DFT results

Q: What does r2SCAN give for Cs4NbO4 (space group I-4)?
A: The principal EFG component Vzz at O is -0.15 10²¹ V/m², the O quadrupolar asymmetry parameter ηQ is 0.42 and the ¹⁷O quadrupole coupling constant CQ is 0.094 MHz.